Q: What does r²SCAN give for TaCrGe [Pnma]?
A: The average volume per atom is 15.2 Å^3/atom.

Task: estimate the r2SCAN+rVV10 shifted to the HSE06 gap result for Na2TlNbSe4 [Fmm2].
Answer: static index of refraction (electronic only) 2.66, optical permittivity ε_opt 7.08, RI at 589 nm 3.14, optical anisotropy Δn in the long-wavelength limit 0.085, refractive-index anisotropy at 589 nm 0.153 and lowest photon energy with direct absorption coefficient α_dir ≥ 1 μm⁻¹ 2.22 eV

Q: What does r²SCAN give for Sm3Cu3Sb4 [I-43d]?
A: The mean Bader atomic volume of samarium is 19.0 Å³, the mean Bader atomic volume of copper is 15.9 Å³ and the mean Bader atomic volume of antimony is 30.2 Å³.

Task: estimate the r²SCAN result for Ca5PdAu2 [Pbam].
Answer: nearest-neighbour bond length d(Ca–Pd) 2.86 Å and nearest-neighbour bond length d(Ca–Au) 3.06 Å

Q: What does r2SCAN + spin-orbit coupling give for V3Rh2Pt [Imma]?
A: The magnetocrystalline anisotropy coefficient is 0.66 MJ/m³ and the MAE is 0.11 meV per magnetic atom.

Q: What does r²SCAN give for Ti3S4 [C2/m]?
A: The Ti-3d N(EF) per eV per Ti atom is 1.11 and the S-3p N(EF) per eV per S atom is 0.072.

Q: What does r²SCAN give for V2MoMn [Fm-3m]?
A: The volume-normalised absorption cross-section of a small spherical particle in water over 400–700 nm is 8.3 μm²/μm³ and the volume-normalised absorption cross-section of a small spherical particle in water over 700–1350 nm is 4.5 μm²/μm³.

Task: estimate the r2SCAN+U result for Cr2SnGeO8 [C2/m].
Answer: Pugh's ductility index (B/G) 1.88, longitudinal elastic wave velocity (vl) 8.08 km s⁻¹, S-wave velocity VS 4.51 km s⁻¹, average acoustic velocity 5.02 km s⁻¹, Debye temperature 690 K and minimum lattice thermal conductivity κ_min 2.0 W m-1 K-1